{"compound": "Sc6CuTeSe", "space_group": "P-6", "method": "HSE06", "theoretical band-gap energy [eV]": 0.00}
{"compound": "RbHS", "space_group": "Cmcm, #63", "system": "neutral H(i) defect, supercell of 24 atoms", "method": "PBEsol", "total spin moment ms of the cell [μB]": 1, "largest local magnetic moment (spin contribution) [μB]": 0.076}